First-principles data

When Ni at an interstitial site (Niᵢ) in zinc blende AlAs (#216) (uncharged) is calculated with PBEsol (partly with r2SCAN force constants) + T-matrix and Boltzmann transport (remark: the same calculation in r2SCAN missed its lab check; rough, as an atom is too loosely held to be harmonic), the critical defect density nc for a 10% loss of lattice thermal conductivity (LTC) at 300 K is 3.3e+18 per cm³ and the critical defect density nc for a 50% loss of lattice thermal conductivity (LTC) at 300 K is 5.7e+19 per cm³.
We ran DFT-r2SCAN on lutetium-doped Ga₀.₇₅Sc₀.₂₅N, rocksalt phase, doping level 16.7% of cation sites (zero stress, one Ga₂₈Sc₁₂Lu₈N₄₈ special quasirandom structure (SQS)) (remark: the same calculation in r2SCAN+rVV10 missed its lab check) and found that its E − Ewz is 321.6 meV per formula unit.